{"formula": "elemental rhodium (Rh)", "sg": "Fm-3m", "case": "randomly placed Ti atoms on Rh sites, 2.9 per 100 lattice sites", "xc": "PBEsol", "closest Ti···Ti contact [Å]": 2.86, "d_min(Ti–Rh) [Å]": 2.57, "closest Rh···Rh contact [Å]": 2.61}